Calculated properties

[RPBE] Zn diffusion along the Σ3 (111)[1-10] symmetric tilt grain boundary in bcc Mo (remark: the same calculation in r2SCAN missed its lab check): E(substitutional Zn) − E(most stable Zn state there) = 0.00 eV, energy of the Zn–vacancy complex on Mo sites above the most stable Zn configuration there = 0.61 eV, ΔE_int for Zn (interstitial or interstitialcy, relative to the most stable Zn state there) = 0.32 eV